diffusion of the pair of substitutional C and a vacancy on N sites along the (11-21) twin boundary in WC-type TaN was studied in RPBE (remark: not checked against measurements), where its point-defect segregation energy from bulk TaN (negative if exothermic) equals -1.31 eV.